IrSi in No. 62, Br_i diffusion, Br on the Si site with that atom kicked out in the ground state, along the fastest diffusion direction, [010]
functional: r²SCAN+rVV10 + harmonic transition-state theory on rescaled r²SCAN geometries and vibrations
remark: not checked against measurements; the lowest interstitial has a host atom off its site, which may take a high barrier to reach; the small cell strains the interstitial, raising its energy; the small cell strains the saddle, raising its energy; most of the impurity would be trapped at vacancies, so a measured diffusivity would be lower
log10 of the diffusion coefficient in m²/s at 100 °C: -27.9
log10 of the diffusion coefficient in m²/s at 400 °C: -18.7
log10 of the diffusion coefficient in m²/s at 800 °C: -14.5
Arrhenius activation energy Ea of diffusion at 400 °C: 1.53 eV
log₁₀[D₀/(m² s⁻¹)] at 400 °C: -7.3

rhombohedral BaTiO3 in R3m, Zn on Ti's site
functional: DD-RSH-CAM
distance between Zn and its nearest neighbor O in the +2 charge state: 1.89 angstrom
displacement of Zn from the lattice site in charge state +2: 0.35 angstrom
distance between Zn and its nearest neighbor O in the +1 charge state: 1.89 angstrom
displacement of Zn from the lattice site in charge state +1: 0.59 angstrom
distance between Zn and its nearest neighbor O in the 0 charge state: 1.99 angstrom
displacement of Zn from the lattice site in charge state 0: 0.32 angstrom

vertically stacked bilayer of HfSSe over SnS2 (HfSSe ordered Se-Hf-S from below) in AbC AbC stacking, site letters run upward, cations lowercase and anions uppercase, layers constrained to equal in-plane lattice constants
functional: DFT-LDA
remark: not checked against measurements
energy of the valence band top measured from the vacuum level above: -5.819 eV
conduction band minimum relative to the top vacuum level: -5.430 eV

Cl on O's site in amorphous In-Ga oxide (In:Ga = 1:5)
functional: HSE06 hybrid DFT
remark: a learned potential made the glass; not checked against measurements; a lower hop is often missed; one hop doesn't show how mobile it is; the sites that gave a value needn't be typical
spread (standard deviation) across sites of the lowest one-hop diffusion barrier of Cl, charge +1: 0.65 eV

W in Im-3m, ordered alloy with Al on 1 of 16 W sites, neutral W15Al cell of symmetry Pm-3m, in tension along [100], other stresses relaxed
functional: r2SCAN meta-GGA
transverse strain ε_[010] under an applied tensile strain of 1%: -0.3 %
transverse strain ε_[010] under an applied tensile strain of 2.5%: -0.7 %
transverse strain ε_[010] under an applied tensile strain of 5%: -1.4 %
transverse strain ε_[010] under an applied tensile strain of 7.5%: -2.1 %
transverse strain ε_[010] under an applied tensile strain of 10%: -2.9 %
transverse strain ε_[010] under an applied tensile strain of 12.5%: -3.7 %

bilayer with SnSe2 below and SnSSe above, AbC CaB stacking, SnSSe layered Se-Sn-S from the bottom, site letters run upward, cations lowercase and anions uppercase, layers constrained to equal in-plane lattice constants
functional: rev-vdW-DF2
remark: not checked against measurements; sensitive to the choice of valence shells
relative energy with respect to AbC AbC stacking: 93.16 meV per unit cell
interlayer separation measured between the facing planes of atoms: 3.747 angstrom

zincblende InP, point defect Rh_In, global-minimum configuration found for each charge state
functional: HSE06 hybrid DFT
formation enthalpy change ΔHf of the defect (q = +1, EF = E_VBM) at -1.5% hydrostatic volumetric strain: -104 meV
formation enthalpy change ΔHf of the defect (q = +1, EF = E_VBM) at +1.5% hydrostatic volumetric strain: 100 meV
formation energy relative to the unstrained crystal at -2% biaxial strain in the (001) plane, most stable orientation, defect charge +1, Fermi energy at the valence band edge: -174 meV
formation energy relative to the unstrained crystal at +2% biaxial strain in the (001) plane, most stable orientation, defect charge +1, Fermi energy at the valence band edge: 182 meV
change in defect formation energy at -1% strain under uniaxial stress along [110] for charge state +1, most favorable orientation, Fermi level at the VBM: 5 meV
change in defect formation energy at +1% strain under uniaxial stress along [110] for charge state +1, most favorable orientation, Fermi level at the VBM: 16 meV

SiH3Cl* → SiH2Cl* + H* on Cl-precovered, Si-terminated CoSi2(111) (9.9 Cl/nm²), cell cross-section 1.12 nm^2
functional: harmonic transition-state theory on rev-vdW-DF2
remark: this method missed its lab check on clean surfaces' barriers; the layer has a lower arrangement that the search missed; the surface itself rearranges; the layer rearranges into a higher form than its reference, and a lower one may exist; may include a further rebuilding of the surface; DFT didn't follow the whole path
log10 γ (reaction probability per gas-phase collision with the surface, no blocking by the layer, 300 °C): -15.3